Simulation summary

tetragonal ordered Ba0.5Sr0.5TiO3 (#99), (001) in-plane biaxial strain of +1.5% by PBEsol -> perpendicular strain ε_⊥ along the (001) normal -1.431 %
tetragonal B4CoIr10Mg4Ni (#83), (001) in-plane biaxial strain of -1.2% by PBEsol -> perpendicular strain ε_⊥ along the (001) normal 0.827 %